Simulation summary

formula; case; method; remark; net per-cycle Ru growth at 400 °C [atoms/nm²]
Ru thermal ALD on Ru(0001) with RuOF4 as the precursor and SiH4 as the co-reactant; doses: 10 Pa for 2 s then 100 Pa for 10 s, with 5 s purges; a mean-field microkinetic model on RPBE//rev-vdW-DF2 (worse than guessing on published processes); "this model missed its lab check; some by-products' volatility is assumed; self-limited growth"; 1.4